Simulation summary

| Crystal | System | Functional | Remark | Net Ir growth per cycle (300 °C) [atoms/nm²] | Net Ir growth per cycle (400 °C) [atoms/nm²] |
|---|---|---|---|---|---|
| Ir deposition on the (211) face of Ir via thermal ALD half-cycles of Ir(acac)3 and SiH4 | doses: 10 Pa for 2 s then 100 Pa for 10 s, with 5 s purges, acac: acetylacetonate | a mean-field microkinetic model on optB88-vdW//rev-vdW-DF2 (worse than guessing on published processes) | this model missed its lab check; every site acts as a step edge in the model; the model has no sink for the precursor's carbon, so any that stays limits growth; no growth of Ir, with solid Ir3Si4 favoured; that may be false, as this functional puts deposition too far uphill | 0.00 | 0.00 |